Crystal	System	Theory	Remark	Result
bcc W Σ5 (310)[001] symmetrical tilt grain boundary with C impurity	most stable interstitial site, one solute atom per 0.79 nm²	r2SCAN	this method missed its lab check	segregation energy from an interstitial site in bulk W (negative if bound) -2.88 eV
O segregated to the coincidence interface between W(001) and TiN(001)	one solute atom per 0.80 nm², matched at 8:9 surface cells, rotated by 45°, TiN strained by -0.2% and -0.2%	r2SCAN	not checked against measurements; an idealized interface, with no sites tried inside the TiN	segregation energy from an interstitial site in bulk W (negative if bound) (most stable site) -3.96 eV